DFT results

We ran HSE06 on a random alloy of Bi₀.₂As₁.₈Te₃ (R3̄m) and found that its energy gap to the conduction band edge at the Γ point is 0.85 eV.